Simulation summary

Ba3As2Sb (space group P-62m) | PET-OMAD-S (machine-learned potential) | V/N 37 Å3/atom
Rh$_{2}$FeTi$_{3}$ (space group P4/mmm, No. 123) | MACE-MPA-0 (machine-learned potential) | V/N 14 Å3/atom
InRu$_{2}$Ta (space group P4/mmm, No. 123) | PBEsol | V/N 16 Å3/atom
CoFe$_{5}$Mn$_{2}$ (space group R3m, No. 160) | PBEsol | V/N 10 Å3/atom